DFT results

r2SCAN run on Au [Im-3m], Co_Au defect, 1 in 32 (remark: doubtful: it includes the strain energy of another functional's geometry) finished: energy of substitution = 0.82 eV
PBEsol run on perovskite SrFeO3, Cr_Fe defect, 1 in 7 (remark: doubtful) finished: energy of substitution = -2.06 eV
PBEsol run on Rh-Sn compound Rh5Sn3 [Cmmm], Sb_Sn defect (8-fold site), 1 in 12 finished: energy of substitution = 0.13 eV
mBEEF run on D022 VAl3, Li_V defect, 1 in 9 finished: energy of substitution = 1.37 eV
PBEsol run on SnHg3Se4 (tin mercury selenide) [I-42m], Cu_Sn defect, 1 in 4 finished: energy of substitution = -0.41 eV
r2SCAN+D3(BJ) run on beta-GaSe [P6_3/mmc], C_Se defect, 1 in 16 finished: energy of substitution = 4.28 eV
PBEsol run on La5Rh2Ge [Fmmm], Ga substituting for Ge, 1 in 4 finished: energy of substitution = 0.75 eV
r2SCAN+SOC run on B11 TiAg [P4/nmm], Ta substituting for Ti, 1 in 16 (remark: doubtful: it includes the strain energy of another functional's geometry) finished: energy of substitution = 0.53 eV
HSE06 run on HfAu2In [Fm-3m], Sn substituting for In, 1 in 8 (remark: doubtful) finished: energy of substitution = 0.78 eV
HSE06 run on Sn5O6 [P21/c], N substituting for O (site 2 of 3), 1 in 24 (remark: doubtful: it includes the strain energy of another functional's geometry) finished: energy of substitution = 4.78 eV
AM05 run on Pt-Al compound Pt2Al3 [P-3m1], Na_Al defect (6-fold site), 1 in 18 (remark: doubtful: it includes the strain energy of another functional's geometry) finished: energy of substitution = 2.38 eV
LDA run on MgCd3SeTe3 [Amm2], Sb_Se defect, 1 in 4 (remark: doubtful: it includes the strain energy of another functional's geometry) finished: energy of substitution = 1.85 eV
PBEsol run on LaIr2GeP [Cmme], Pb_Ge defect, 1 in 6 finished: energy of substitution = 1.96 eV
rVV10 run on 1T-HfSe2 [P-3m1], La substituting for Hf, 1 in 9 finished: energy of substitution = 0.06 eV
r2SCAN run on Zr3Se2Te4 [P-3m1], Bi substituting for Se, 1 in 8 (remark: doubtful: it includes the strain energy of another functional's geometry) finished: energy of substitution = 2.70 eV
PET-OMat-S (machine-learned potential) run on rhombohedral BiAlO3 [R3c], Ta_Bi defect, 1 in 8 finished: energy of substitution = -0.37 eV